First-principles data

According to r2SCAN+rVV10, near-interface Si dangling bond (back bonds: 2 Si, 1 O) in Al2O3 on Si(001) (0.6 Å into the Si from interface 2, the lower (001) face of Si against Al2O3, total charge 0, reaction: Si-H + H2O → Si-OH + H2) (remark: one path at one site in one model; not checked against measurements) has an energy of the initial state relative to the neutral passivated site alone and H2O in the gas of -1.04 eV, an energy of the transition state relative to the neutral passivated site alone and H2O in the gas of 0.28 eV and an energy of the final state relative to the neutral passivated site alone and H2O in the gas of -1.18 eV.
At the RPBE level, a near-interface Ge dangling bond with three Ge back-bonds at Al2O3/Ge(001) (0.7 Å into the Ge from interface 1, the upper (001) face of Ge against Al2O3, total charge 0, reaction: Ge-H + H2O → Ge-OH + H2) (remark: one path at one site in one model; an end point may not be fully relaxed; the path dips below its start; not checked against measurements) shows an energy of the initial state relative to the neutral passivated site alone and H2O in the gas of 0.99 eV.